HISS gives GaAl2Ge (R3m) a D(E) averaged from about 0.2 eV below to about 0.2 eV above E$_F$ of 0.211 states/eV per atom and an average Fermi velocity of 12.51 10⁵ m/s.
LDA gives ZrTa$_2$CN$_2$ (I4mm) a D(E) averaged from about 0.2 eV below to about 0.2 eV above E$_F$ of 0.301 states/eV per atom.
PBEsol+SOC predicts that FeIr$_2$Rh (I-4m2) (at a pressure of 4 GPa) has a D(E) averaged from about 0.2 eV below to about 0.2 eV above E$_F$ of 1.065 states/eV per atom, a highest spin moment of any atom of 2.577 Bohr magnetons and a maximum absolute m$_{orb}$ over all atomic sites of 0.101 Bohr magnetons.
LDA predicts that HfRh2Zn (Fm-3m) has a D(E) averaged from about 0.2 eV below to about 0.2 eV above E$_F$ of 0.226 states/eV per atom and an average Fermi velocity of 4.495 10⁵ m/s.
optPBE-vdW gives GaGeSb (P-3m1) a D(E) averaged from about 0.2 eV below to about 0.2 eV above E$_F$ of 0.097 states/eV per atom.
LDA predicts that CoB (Cmcm) ([010], [100] shear strain component = +2.25%) has a D(E) averaged from about 0.2 eV below to about 0.2 eV above E$_F$ of 0.353 states/eV per atom and an average Fermi velocity of 3.207 10⁵ m/s.
LDA gives Hf$_2$CP (P6$_3$/mmc) a D(E) averaged from about 0.2 eV below to about 0.2 eV above E$_F$ of 0.424 states/eV per atom.
HSE06+D3(BJ) gives ordered GaSbS$_{1.5}$Te$_{1.5}$ (R-3m) a D(E) averaged from about 0.2 eV below to about 0.2 eV above E$_F$ of 0.155 states/eV per atom.
r2SCAN predicts that SiZrCN (R3m) (with the lattice vectors of AlZrCN) has a D(E) averaged from about 0.2 eV below to about 0.2 eV above E$_F$ of 0.324 states/eV per atom and an average Fermi velocity of 5.280 10⁵ m/s.
HSE06 gives A15 V3Ga (Pm-3n) (+1.5% biaxial strain in the (001) plane) a D(E) averaged from about 0.2 eV below to about 0.2 eV above E$_F$ of 0.981 states/eV per atom, an E$_{strained}$ − E$_{unstrained}$ of -4.045 meV per atom and a mean biaxial stress (tension positive) of 0.206 GPa.
EV93 gives Pt7Ni2 (P-31m) (+2.4% biaxial strain in the (11-20) plane, other dimensions held) a D(E) averaged from about 0.2 eV below to about 0.2 eV above E$_F$ of 1.431 states/eV per atom, a spin polarization P close to the Fermi level of -48.17 % and a highest spin moment of any atom of 1.040 Bohr magnetons.
HSE06 gives Sc$_2$RuGa (P4/mmm) (at a pressure of 1.5 GPa) a D(E) averaged from about 0.2 eV below to about 0.2 eV above E$_F$ of 0.286 states/eV per atom and an average Fermi velocity of 6.650 10⁵ m/s.
AM05 predicts that Ni$_3$In$_2$Sb (P6/mmm) has a D(E) averaged from about 0.2 eV below to about 0.2 eV above E$_F$ of 0.661 states/eV per atom.
r2SCAN gives Zr$_4$Zn$_3$In (P4/mmm) (with the lattice vectors of Zr$_4$Au$_3$In) a D(E) averaged from about 0.2 eV below to about 0.2 eV above E$_F$ of 0.838 states/eV per atom.
r²SCAN+rVV10 gives Ni$_2$CuAl (P4/mmm) a D(E) averaged from about 0.2 eV below to about 0.2 eV above E$_F$ of 0.251 states/eV per atom, an average Fermi velocity of 4.623 10⁵ m/s, a ħω_p (directional average) of 4.034 eV, a Drude ħω_p (ab-plane component) of 3.463 eV, a free-carrier plasma energy in the c direction of 4.982 eV and a directionally averaged resistivity–mean free path product of 18.42 10⁻¹⁶ Ω m².
r2SCAN predicts that Zr$_2$PdH$_2$ (I4/mmm) has a D(E) averaged from about 0.2 eV below to about 0.2 eV above E$_F$ of 0.653 states/eV per atom, a ħω_p (directional average) of 4.915 eV, a Drude ħω_p (ab-plane component) of 4.962 eV, a free-carrier plasma energy in the c direction of 4.821 eV, a directionally averaged resistivity–mean free path product of 9.205 10⁻¹⁶ Ω m² and a basal-plane ρλ of 9.216 10⁻¹⁶ Ω m².